Simulation summary

When tetragonal Co1 Mg1 Mn1 Pt1 (P-42m, no. 111) (+2% biaxial strain in the (100) plane, other dimensions held) is calculated with r²SCAN+rVV10, the near-Fermi-level density of states (DOS, window half-width ≈ 0.4 eV) is 0.649 states/eV per atom, the spin polarization around the Fermi energy is -41.83 % and the maximum site-projected spin moment is 3.816 μ_B.
We ran DFT (LDA) on Pd5S5O3 (Cm) (on the lattice of Ni5S5O3) and found that its near-Fermi-level density of states (DOS, window half-width ≈ 0.4 eV) is 0.400 states/eV per atom.
When orthorhombic Au1 Co4 Cu5 Hf6 (Amm2, no. 38) (at 4 GPa) is calculated with DFT (LDA), the near-Fermi-level density of states (DOS, window half-width ≈ 0.4 eV) is 0.703 states/eV per atom.
We ran SCAN on tetragonal Fe1 Mn3 Ti4 (I4/mmm, no. 139) (I4/mmm order with 42% unlike pairs) and found that its near-Fermi-level density of states (DOS, window half-width ≈ 0.4 eV) is 1.067 states/eV per atom.
When orthorhombic B6 V5 (Cmmm, no. 65) (-1.2% biaxial strain in the (001) plane) is calculated with DFT (r2SCAN), the near-Fermi-level density of states (DOS, window half-width ≈ 0.4 eV) is 0.346 states/eV per atom, the E_strain is 5.530 meV atom⁻¹ and the average in-plane stress (tensile positive) is -8.565 GPa.
We ran rev-vdW-DF2 on monoclinic S4 Ta1 Te4 W3 (Pm, no. 6) and found that its near-Fermi-level density of states (DOS, window half-width ≈ 0.4 eV) is 0.300 states/eV per atom.
We ran AM05 on cubic Ir1 La1 Si1 (P213, no. 198) (at 2 GPa) and found that its near-Fermi-level density of states (DOS, window half-width ≈ 0.4 eV) is 0.403 states/eV per atom.
When C20H16Br4FeS8Se8 (P-1) is calculated with SCAN+rVV10, the near-Fermi-level density of states (DOS, window half-width ≈ 0.4 eV) is 0.112 states/eV per atom, the spin polarization around the Fermi energy is -39.00 % and the maximum site-projected spin moment is 3.793 μ_B.
We ran DFT (LDA) on orthorhombic Hg1 S2 V1 (Pmc21, no. 26) (no spin) and found that its near-Fermi-level density of states (DOS, window half-width ≈ 0.4 eV) is 0.612 states/eV per atom.
When orthorhombic Al1 In2 Sb3 (Cmcm, no. 63) is calculated with hybrid DFT (HSE06) (remark: doubtful: the cells may differ in a second way, such as a distortion that only some of them made, so their differences needn't come from the stated change), the near-Fermi-level density of states (DOS, window half-width ≈ 0.4 eV) is 0.348 states/eV per atom.
We ran DFT (PBEsol) on tetragonal Mn2 Pd9 Zr1 (P4/mmm, no. 123) (+2.4% uniaxial strain along [100], other dimensions held) and found that its near-Fermi-level density of states (DOS, window half-width ≈ 0.4 eV) is 0.752 states/eV per atom, its spin polarization around the Fermi energy is 9.02 %, its maximum site-projected spin moment is 3.854 μ_B, its E_strain is 6.091 meV atom⁻¹ and its uniaxial tensile stress (negative in compression) is 5.512 GPa.
We ran DFT (LDA) on trigonal Cu1 F6 Pt1 (P-31c, no. 163) and found that its near-Fermi-level density of states (DOS, window half-width ≈ 0.4 eV) is 0.479 states/eV per atom, its spin polarization around the Fermi energy is -57.48 % and its maximum site-projected spin moment is 0.587 μ_B.
When rhombohedral B2 In5 N5 P2 (R3m, no. 160) is calculated with rev-vdW-DF2, the near-Fermi-level density of states (DOS, window half-width ≈ 0.4 eV) is 0.247 states/eV per atom.
When orthorhombic Co5 Mo2 Ni4 W1 (Pmm2, no. 25) (at 4 GPa) is calculated with DFT (PBEsol), the near-Fermi-level density of states (DOS, window half-width ≈ 0.4 eV) is 1.108 states/eV per atom.
When triclinic Cd2 Hg1 Sn2 Te5 (P-1, no. 2) (P-1 order with 44% unlike pairs) is calculated with DFT (PBEsol), the near-Fermi-level density of states (DOS, window half-width ≈ 0.4 eV) is 0.273 states/eV per atom and the relative energy vs. C2/m ordering is -0.871 meV atom⁻¹.
We ran DFT (PBEsol) on Co2CuPtIr2Si6 (Pm) (remark: doubtful: the cells may differ in a second way, such as a distortion that only some of them made, so their differences needn't come from the stated change) and found that its near-Fermi-level density of states (DOS, window half-width ≈ 0.4 eV) is 0.369 states/eV per atom.
We ran GAM on VMoB2 (P-1) and found that its near-Fermi-level density of states (DOS, window half-width ≈ 0.4 eV) is 0.455 states/eV per atom.
We ran BEEF-vdW on tetragonal Cu2 Mn1 Zn1 (P4/mmm, no. 123) and found that its near-Fermi-level density of states (DOS, window half-width ≈ 0.4 eV) is 0.618 states/eV per atom and its maximum site-projected spin moment is 3.224 μ_B.
When orthorhombic Ir1 Mo3 Pt1 Ru1 (Amm2, no. 38) (+2.4% uniaxial strain along [001], other dimensions held) is calculated with DFT (LDA), the near-Fermi-level density of states (DOS, window half-width ≈ 0.4 eV) is 0.825 states/eV per atom.
We ran DFT (r2SCAN) on orthorhombic Fe6 Mo1 Ti5 (Immm, no. 71) (+1.2% uniaxial strain along [100]) (remark: doubtful) and found that its near-Fermi-level density of states (DOS, window half-width ≈ 0.4 eV) is 0.625 states/eV per atom, its spin polarization around the Fermi energy is 47.70 % and its maximum site-projected spin moment is 1.218 μ_B.
We ran r²SCAN+rVV10 on trigonal Mo1 Te4 V1 (P-3m1, no. 164) (+2% biaxial strain in the (0001) plane, other dimensions held) and found that its near-Fermi-level density of states (DOS, window half-width ≈ 0.4 eV) is 0.232 states/eV per atom, its spin polarization around the Fermi energy is 40.32 %, its maximum site-projected spin moment is 1.284 μ_B, its E_strain is 8.941 meV atom⁻¹ and its average in-plane stress (tensile positive) is 2.621 GPa.
We ran AM05 on tetragonal Ag4 La1 O4 Y3 (I4mm, no. 107) (+1% biaxial strain in the (100) plane) and found that its near-Fermi-level density of states (DOS, window half-width ≈ 0.4 eV) is 0.248 states/eV per atom.
When orthorhombic Hf2 Ir3 Ru3 Sc3 Zr1 (Imm2, no. 44) (-2.25% biaxial strain in the (010) plane) is calculated with hybrid DFT (HSE06), the near-Fermi-level density of states (DOS, window half-width ≈ 0.4 eV) is 0.172 states/eV per atom.
When orthorhombic Bi8 Pd1 Rh2 Zn1 (Cmmm, no. 65) is calculated with DFT (r2SCAN), the near-Fermi-level density of states (DOS, window half-width ≈ 0.4 eV) is 0.397 states/eV per atom and the relative energy vs. I4/mmm ordering is 4.617 meV atom⁻¹.